First-principles data

transition-state theory on RPBE//r²SCAN+rVV10 predicts that the reaction Si-O-H* + SiCl4 → Si-O-SiCl3* + HCl (next cycle's ligand exchange; following O-H* + SiCl4 → O-SiCl3* + HCl and then O-SiCl3* + H2O → O-SiCl2(OH)* + HCl and then O-SiCl2(OH)* + H2O → O-SiCl(OH)2* + HCl and then O-SiCl(OH)2* + H2O → O-Si(OH)3* + HCl; the grafted Si is bonded to one O of the surface) on (101) surface of α-cristobalite SiO2 with 4.9 Q³ silanols per nm² (simulation cell of area 1.63 nm²) (remark: r2SCAN+rVV10 missed its lab check on barriers; a higher saddle may lie on the way) has a log10 of the rate of crossing the barrier in s⁻¹ (from the gas at 1 Torr, per free site, 100 °C) of -15.9, a log10 of the rate of crossing the barrier in s⁻¹ (from the gas at 1 Torr, per free site, 200 °C) of -12.4, a log10 of the rate of crossing the barrier in s⁻¹ (from the gas at 1 Torr, per free site, 300 °C) of -10.0 and a log10 of the rate of crossing the barrier in s⁻¹ (from the gas at 1 Torr, per free site, 400 °C) of -8.4.